r2SCAN predicts that Sc2VRu3 (space group P6_3/mmc) (remark: the magnetic order is undecided) has a net magnetization of 0.00 Bohr magnetons per atom. PBEsol predicts that Bi2PdO4 (space group P4/ncc) has a net magnetization of 0.00 Bohr magnetons per atom.